Calculated properties

crystal & system & functional & calculated band gap [eV] & experimental value \\
\hline
sphalerite (ZnS) & -0.8% biaxial strain in the (110) plane & QSGW & 4.2 & unstrained ZnS (zinc-blende, F-43m): band gap 3.67 eV (298 K, direct, optical absorption) \\